First-principles data

Crystal; Case; Method; Remark; Result
α-cristobalite SiO2(101) with a single-silanol density of 4.9 nm⁻²; band of the antisymmetric In-C stretch of CH3 bonded to In (one mode per cell) at the reacting site after the step Hf-O-H* + InMe3 → Hf-O-InMe2* + CH4 (earlier: HfCl4 binds at O-H and loses Cl as HCl, then H2O replaces the grafted group's Cl with OH, releasing HCl (three times)), cell area 1.6 nm²; r2SCAN+rVV10; the product may have lower forms; "mean length of the stretching bonds 2.139 Å; Cartesian force constant between the bond's two atoms (along the bond) 10.4 eV/Å²"
amorphous InGaZnO4 with a surface OH density of 6.9 nm⁻²; "band of the Mo-O stretch of O bonded to Mo (the lower in wavenumber of 2 such; one mode per cell) at the reacting site after the step O-H* + O-MoO2Cl* → (O)2MoO2* + HCl (earlier: MoO2Cl2 binds at O-H and loses Cl as HCl), cell area 1.2 nm²"; rev-vdW-DF2; "one small patch, and a learned potential made the glass; the product may have lower forms"; mean length of the stretching bonds 1.742 Å